Calculations on Cd3SnPb2As3Sb3 in Cm with r²SCAN yield an average distance between Sn and its 4 nearest neighbours of 2.790 Å and an average distance between Pb and its 4 nearest neighbours of 2.881 Å.

Calculations on a Ta-on-Sn substitution in distrontium stannate (Sr2SnO4) in #64 (1 in every 4 substituted) with AM05 (remark: doubtful: it includes the strain energy of another functional's geometry) yield an energy of substitution of -2.64 eV.

With PET-OMat-S (machine-learned potential), we obtain for a neutral W vacancy (site 2 of 2) in Nb3W4 in R3 (35-atom cell, Nb-rich) a formation enthalpy of 3.85 eV.

Calculations on a neutral Ga vacancy (site 3 of 6) in Ga6P2AsSb3 in #1 (24-site supercell) with r2SCAN+SOC yield a calculated HOMO-LUMO energy gap ΔE_HL of 0.000 eV.

Calculations on a neutral Mn vacancy (site 1 of 5) in TiMn3 in P3m1 (36-atom cell, Mn-rich) with GGA-PBEsol yield a formation enthalpy of 3.12 eV.

With SevenNet-0 (machine-learned potential), we obtain for Mg2HfTi3O10 in #8 an E_form of -3.11 eV/atom.

Calculations on Ta7MoSi4 in #71 (dopants close together) with GGA-PBEsol yield an average DOS within approximately ±0.4 eV of the Fermi level of 0.638 states/eV per atom and a binding energy E_b of the defect pair (negative for attraction) of 0.116 eV.

Calculations on an O-on-N substitution (site 1 of 3) in ZrNb5N6 in #187 (1 in every 24 substituted) with GAM (remark: doubtful: it includes the strain energy of another functional's geometry) yield an energy of substitution of -1.39 eV.

Calculations on CuInSn in #166 with vdW-DF-cx yield an average DOS within approximately ±0.2 eV of the Fermi level of 0.378 states/eV per atom.

Calculations on the (100) surface of RhAg2F8 in C2/m (14.5 Å film) with GGA-PBEsol yield an avg. NN distance r_NN of 1.990 Å, a film thickness measured between the outermost atomic centers of 12.79 Å and a separation of the closest pair of atoms of 1.835 Å.

Calculations on a substitutional Lu atom (12-fold site) in β-wolfram (1 in every 32 substituted) with r²SCAN (remark: doubtful) yield an energy of substitution of 2.69 eV.

With HISS, we obtain for a ZrCo4Ge6(001) slab in #121 (film 12.8 angstroms in thickness) (remark: doubtful: it includes the strain energy of another functional's geometry) a surface energy per unit area of 1.56 J m⁻².